Simulation summary

Calculations on IrKCs2O6 in Fm-3m with MACE-MPA-0+D3(BJ) (machine-learned potential) yield a minimum optical phonon frequency ω_min at the Γ point (imaginary modes negative) of 50.95 cm^-1.
Calculations on Cs2LiAlF6 in P-3m1 (on the lattice of Cs2LiRhF6) with r²SCAN yield a minimum optical phonon frequency ω_min at the Γ point (imaginary modes negative) of 41.81 cm^-1, a mean electronic dielectric constant ε∞ of 2.075, an orientationally averaged refractive index in the long-wavelength limit of 1.441 and an optical anisotropy Δn (ne − no) of -0.013.
With GGA-PBEsol, we obtain for RhLaGe3 in I4mm (cell parameters taken from LaCoGe3) a minimum optical phonon frequency ω_min at the Γ point (imaginary modes negative) of 111.6 cm^-1.
Calculations on Cs3F2I in P-3m1 with r²SCAN yield a minimum optical phonon frequency ω_min at the Γ point (imaginary modes negative) of 39.63 cm^-1.